Computed values

| Crystal | Case | Method | Remark | Result |
|---|---|---|---|---|
| non-crystalline In-Ga oxide of metal composition In:Ga = 2:1 | In atom (bonded to 6 O at 2.12 to 2.29 Å), non-defective cell, melt-quench realization 7 | r2SCAN meta-GGA | such values missed their lab check, which had only other elements; a learned potential made the glass | quadrupole coupling C_Q of ¹¹⁵In 138 MHz; field-gradient asymmetry η 0.46 |
| bare Rh(111) | ordered monolayer of the thiol C6H6S (R-SH → RS* + ½ H2, R = phenyl), 3.22 molecules per nm², 1 per cell | r²SCAN+rVV10 on rev-vdW-DF2 geometries | this kind of calculation missed its lab check; such changes were mostly too negative | change in work function on coating -1.55 eV |